Simulation summary

When an O atom (bonded to 1 In and 2 Ga; 2.61 Å from the defect) at an O vacancy holding one H (charge -1; as H on metal; the missing O was bonded to 2 In and 1 Ga; nearest metals In at 1.9 Å, In at 2.5 Å, Ga at 3.1 Å, Ga at 3.7 Å and Ga at 3.8 Å) in amorphous form of InGaZnO₄ is calculated with HSE06 on r2SCAN geometries (remark: such values missed their lab check; a learned potential made the glass; it may ionize in a larger cell; metals trap two of the electrons, and in HSE06 such forms are almost never as stable as charge +1), the C_Q(¹⁷O) is 7.05 MHz.